Computed values

formula; space group; case; functional; ρ0 × λ (∥ c) [10⁻¹⁶ Ω m²]
ZrRh2; P63/mmc; on the lattice of NbRh2; PBEsol; 9.845
tetragonal BaZn2Ge2; I4/mmm; -; PBEsol; 43.90
tetragonal Au3P2; P-4m2; -; r2SCAN; 17.00
tetragonal CdAg5; P4/mmm; -; r2SCAN; 9.849
tetragonal WGeSi; P4/mmm; -; r2SCAN; 40.92
tetragonal SrCa2LaRh; P4/mmm; fixed SrCa2LaNi cell; PBEsol; 19.71
AgLaSn; P63/mmc; -; r2SCAN; 122.9
hexagonal CaZnGe; P6_3/mmc; fixed CaZnSi cell; r2SCAN; 88.48
tetragonal ZrIr2Ga; P4/mmm; -; r2SCAN; 6.821
Ba2Sn; I4/mmm; -; PBEsol; 46.63
trigonal Y2ZrIr3; P-3m1; -; r2SCAN; 13.24
tetragonal Y3ZnAl2; P4/mmm; fixed Sc3ZnAl2 cell; PBEsol; 28.98